Crystal  Symmetry  Method  Incompressibility [GPa]
SnCuCa  P-62m, No. 189  DFT (PBEsol)  62
GeSb3  R-3m  PET-OMat-S (machine-learned potential)  36
Sn4InSr  Immm, No. 71  DFT (PBEsol)  42
Ni5PtCo  R3m, No. 160  EAM (force field)  179
OsRbCsO4  I-4, No. 82  DFT (PBEsol)  15
InAlAu2Ti2  Amm2, No. 38  DFT (PBEsol)  137
InAg2BSe4  I-4, No. 82  PET-OMat-S (machine-learned potential)  54
Sn2V4Nb3  P-3m1, No. 164  DFT (PBEsol)  175
PdPt2Ca3Sr  R3m, No. 160  PET-OMat-S (machine-learned potential)  48
Ag2Zn4AlGaSe8  Amm2  PET-MAD-S 1.6 (machine-learned potential)  58
Mn2Fe5Al  I4/mmm  DFT (PBEsol)  212
Bi3Hf  Cmcm, No. 63  HSE06 hybrid DFT  62
MgLaRhSi2  I-4m2  DFT (PBEsol)  112
Nb2ZrVB3  Cm  PET-OMAD-S (machine-learned potential)  167
In2SiO5  P-1  DFT (PBEsol)  123
BiInAu  P3m1, No. 156  DFT (PBEsol)  73
InKCl3  R3, No. 146  PBE0  16
GaIn6AsP2Sb4  Cm, No. 8  PET-MAD-S 1.6+D3(BJ) (machine-learned potential)  51
AgPd2La3  R-3c, No. 167  SevenNet-0 (machine-learned potential)  58
CuAgAuPd  P4mm, No. 99  PET-MAD-S 1.6 (machine-learned potential)  123
Ag8Sc2Ca3SrGe6  Fmm2, No. 42  PET-MAD-S 1.6 (machine-learned potential)  65
Pb3SnO  Pm-3m  DFT (PBEsol)  62
Ti4Mo3  C2/m  PET-OMat-S (machine-learned potential)  154
Ca4As7P  Cm, No. 8  DFT (PBEsol)  51
Cd2AgBSe4  I-4, No. 82  PET-MAD-S 1.6 (machine-learned potential)  60
SrBa2Ge6  Immm, No. 71  DFT (PBEsol)  36
LuLa3Te2SeS  Pm, No. 6  DFT (PBEsol)  72
Ni2AuIn  I-4m2  MACE-MPA-0 (machine-learned potential)  135
NiPt4Fe5  Pmmm, No. 47  DFT (PBEsol)  228
AuAgNa2Te2  P-6m2, No. 187  DFT (PBEsol)  34
ZnN6  C2, No. 5  PET-OMat-S (machine-learned potential)  15
MgPb3TeS2Se  P1  MACE-MPA-0 (machine-learned potential)  22